DFT results

When Ba8BiSb3At4 (R-3m) is calculated with r²SCAN+rVV10, the nearest neighbours (Ba–Sb) is 3.43 Å, the nearest neighbours (Ba–Bi) is 3.46 Å and the nearest neighbours (Ba–At) is 3.77 Å.
We ran r²SCAN on AsBaO₆V (P312, no. 149) and found that its distance to the next valence band is 0.20 eV.
We ran r²SCAN on Ni8Si2B (C2/m) and found that its resistivity times mean free path along worst axis is 19.3 ×10⁻¹⁶ Ω m².
When Sr3Ir4Zn2 (C2/m) is calculated with r²SCAN, the states at Fermi level with spin-orbit coupling is 0.65 per eV per atom.
When As₅GeY₆ (C2/m, no. 12) is calculated with r²SCAN, the colour CIELAB (L*) is 62, the colour CIELAB (a*) is 2, the colour CIELAB (b*) is 1 and the colour CIELAB (C*) is 2.
We ran r²SCAN on CaCdSn (P-62m) and found that its bulk modulus is 48 GPa.
When Cu₄NiPt₄ (I4/mmm, no. 139) is calculated with r²SCAN, the quadrupole coupling size (Cu) is 4.00 MHz and the highest NQR line (Cu) is 2.02 MHz.
When Cl₆Fr₂U (P-3m1, no. 164) is calculated with r²SCAN+U, the electron mass (in the ab plane) is 11 m_e.
When pyrochlore calcium pyroantimonate is calculated with r²SCAN, the nearest neighbours (Sb–O) is 1.98 Å and the nearest neighbours (Ca–O) is 2.24 Å.
When Hf3IrCu2 (P-3m1) is calculated with r²SCAN, the nearest neighbours (Hf–Cu) is 2.72 Å and the nearest neighbours (Hf–Ir) is 2.80 Å.
We ran r²SCAN on H₄LuNO₇P₂ (P2₁/c, no. 14) and found that its field gradient Vzz (N) is 0.53 ×10²¹ V/m², its field gradient's asymmetry (N) is 0.41, its quadrupole coupling size (N) is 0.261 MHz, its highest NQR line (N) is 0.222 MHz, its field gradient Vzz (Lu) is 7.52 ×10²¹ V/m² and its field gradient's asymmetry (Lu) is 0.60.
We ran r²SCAN+rVV10 on Ba₅RhSb₂ (Pbam, no. 55) and found that its theoretical band gap is 0.00 eV.
We ran r²SCAN+rVV10 on Cs₂S₉Ti₂ (R3, no. 146) and found that its formation energy is -1.16 eV/atom.
When Au₄MnPd₄ (I4/mmm, no. 139) is calculated with r²SCAN, the bulk modulus is 162 GPa.
When Sr8Rh2P (C2/m) is calculated with r²SCAN, the bulk modulus is 24 GPa.
We ran r²SCAN+rVV10 shifted to the HSE06 gap on Cl₆H₂Zr (C2/c, no. 15) and found that its onset of direct absorption at 1 per μm is 4.83 eV, its theoretical onset above band gap is 0.13 eV, its onset of direct absorption at 10 per μm is 5.09 eV, its direct absorption at 589 nm is 0.00 per μm and its efficiency of an ideal solar cell 0.5 μm thick by direct absorption is 0.0 %.